Al-doped rutile TiO2 with 1 Al replacing Ti and 1 interstitial H per 8 formula units, coherent (101) epitaxy on MoO2, most stable of the configurations tested, P1, ideal rutile setting, single-domain state at 0 K, strain held fixed by r2SCAN+rVV10 with PBEsol's Born charges and ε∞ (remark: this method missed its lab check; for one orientation of the dopants; the cell is polar, so this may be a frozen ferroelectric's response; undoped rutile TiO2 comes out much too soft) -> mean static dielectric constant ε_0 71.6, static dielectric constant perpendicular to the film 69.5, static dielectric constant along a 48.8, zero-frequency dielectric constant for E ∥ b 61.8, static dielectric constant along c 104
tetragonal (P42/nmc) Hf0.5Zr0.5O2 with Sc on 6.25% of the cation sites and F on 3.12% of the anion sites, stress-free, one quasi-random Hf15Zr15Sc2O62F2 cell by hybrid DFT (HSE06) (remark: the same calculation in r2SCAN+rVV10 missed its lab check; the cell is held, and may deform if free) -> ⟨ε^S⟩, static relative permittivity 61.5, smallest principal component of the clamped static dielectric tensor 18.7, intermediate principal low-frequency dielectric constant at constant strain, ionic plus electronic 64.7, largest principal static relative permittivity ε^S 101.0
rutile TiO2, (101) film clamped to the lattice of MoO2, space group P1, the ideal rutile cell's axes, single domain at 0 K and fixed strain by r2SCAN+rVV10 with PBEsol's Born charges and ε∞ (remark: this method missed its lab check; undoped rutile TiO2 comes out much too soft) -> mean static dielectric constant ε_0 133, static dielectric constant perpendicular to the film 124, static dielectric constant along a 96.4, zero-frequency dielectric constant for E ∥ b 113, static dielectric constant along c 189
perovskite CaTiO3:Hf (5 Hf_Ti per 8 f.u.), single quasirandom supercell, lattice fixed at its zero-stress parameters, P1 symmetry, a ≤ b ≤ c in pseudocubic notation, single-domain state at 0 K by DFT (LDA) (remark: the same calculation in r2SCAN+rVV10 missed its lab check; the cell is polar, so this may be a frozen ferroelectric's response; r2SCAN+rVV10 overestimates undoped CaTiO3's permittivity) -> mean static dielectric constant ε_0 38.2, static dielectric constant along a 45.1, zero-frequency dielectric constant for E ∥ b 36.7, static dielectric constant along c 32.9
anatase cell of 8 TiO2 units in which aluminum replaces 2 of the titanium atoms and 1 oxygen atom is missing, lowest arrangement found, (001) film at 0% biaxial strain, space group P-1, the ideal anatase cell's axes a ≤ b, single domain at 0 K and fixed strain by r2SCAN+rVV10 with PBEsol's Born charges and ε∞ (remark: this method missed its lab check; the anatase cell is partly reconstructed) -> mean static dielectric constant ε_0 18.4, static dielectric constant perpendicular to the film 18.2, static dielectric constant along a 15.8, zero-frequency dielectric constant for E ∥ b 21.2, static dielectric constant along c 18.2
SrTiO3 perovskite, (111) film at +1% biaxial strain, space group Cc, pseudocubic axes a ≤ b ≤ c, single domain at 0 K and fixed strain by r2SCAN+rVV10 with PBEsol's Born charges and ε∞ (remark: this method missed its lab check; a very soft mode makes the permittivity uncertain normal to the film; functionals disagree over twofold along one direction; functionals disagree on how polar it is; the cell is polar, so this may be a frozen ferroelectric's response; omits the quantum motion that keeps real SrTiO3 non-polar) -> mean static dielectric constant ε_0 282, static dielectric constant perpendicular to the film 207, static dielectric constant along a 174, zero-frequency dielectric constant for E ∥ b 370, static dielectric constant along c 301
TiO2 in the rutile structure with Y on 2 of the Ti sites and 1 O site left vacant in 12 formula units, lowest-energy ordering found, stress-free lattice, symmetry P1, ideal rutile axes chosen so that a ≤ b, single domain, mechanically clamped response at 0 K by r2SCAN+rVV10 with PBEsol's Born charges and ε∞ (remark: this method missed its lab check; the rutile cell can't hold a distortion that may lower it; functionals disagree on whether it's polar; the soft mode is very sensitive to the pseudopotentials; the cell is polar, so this may be a frozen ferroelectric's response; undoped rutile TiO2 comes out much too soft) -> mean static dielectric constant ε_0 45.7, static dielectric constant along a 41.5, zero-frequency dielectric constant for E ∥ b 45.5, static dielectric constant along c 50.2
Hf0.5Zr0.5O2 (polar orthorhombic Pca2₁) doped with Sc on 12.5% of the cation sublattice and charge-balanced by vacancies on 3.12% of O sites, (001) film, ε_xx = ε_yy = +2%, single SQS cell (Hf14Zr14Sc4O62) by r2SCAN+rVV10 (remark: not checked against measurements) -> ⟨ε^S⟩, static relative permittivity 27.3, static relative permittivity ε_r along the film normal at constant strain 33.0, ⟨ε_∞⟩ 4.79, ε_aa(0) at fixed strain, a being the long axis 21.0, b-axis static k value at fixed strain 28.0, ε_c at fixed strain (static, polar axis) 33.0
polar orthorhombic (Pca21) Hf0.5Zr0.5O2 with Be on 3.12% of the cation sites and compensating vacancies on 1.56% of the O sites, (111) film at +2% biaxial strain, one quasi-random Zr16Hf15BeO63 cell by DFT-PBEsol (remark: not checked against measurements) -> ⟨ε^S⟩, static relative permittivity 27.5, static relative permittivity ε_r along the film normal at constant strain 28.2, ⟨ε_∞⟩ 5.21, ε_aa(0) at fixed strain, a being the long axis 22.4, b-axis static k value at fixed strain 30.4, ε_c at fixed strain (static, polar axis) 29.8
polar orthorhombic (Pca21) Hf0.5Zr0.5O2 with La on 12.5% of the cation sites and compensating vacancies on 3.12% of the O sites, (001) film at 0% biaxial strain, one quasi-random Hf14Zr14La4O62 cell by DFT (r2SCAN) (remark: not checked against measurements) -> ⟨ε^S⟩, static relative permittivity 27.4, static relative permittivity ε_r along the film normal at constant strain 31.5, ⟨ε_∞⟩ 4.77, ε_aa(0) at fixed strain, a being the long axis 24.2, b-axis static k value at fixed strain 26.6, ε_c at fixed strain (static, polar axis) 31.5
HfO2 (polar orthorhombic Pca2₁) doped with Yb on 18.8% of the cation sublattice and charge-balanced by vacancies on 4.69% of O sites, stress-free, Hf26Yb6O61 SQS supercell, one configuration by r2SCAN+rVV10 (remark: the polar phase is strongly distorted; a more distorted form of the stress-free polar phase is lower) -> ⟨ε^S⟩, static relative permittivity 23.9, ε_aa(0) at fixed strain, a being the long axis 20.2, b-axis static k value at fixed strain 23.8, ε_c at fixed strain (static, polar axis) 27.6
monoclinic (P21/c) ZrO2 with Y on 6.25% of the cation sites and compensating vacancies on 1.56% of the O sites, clamped to the polar phase's (001) plane at -3% biaxial strain, in its own lowest orientation, one quasi-random Zr30Y2O63 cell by DFT (r2SCAN) (remark: not checked against measurements) -> ⟨ε^S⟩, static relative permittivity 18.6, clamped out-of-plane static dielectric constant with the long axis normal to the film and the 2-fold axis in-plane 16.2, ⟨ε_∞⟩ 4.77, smallest principal component of the clamped static dielectric tensor 16.0, intermediate principal low-frequency dielectric constant at constant strain, ionic plus electronic 19.3, largest principal static relative permittivity ε^S 20.5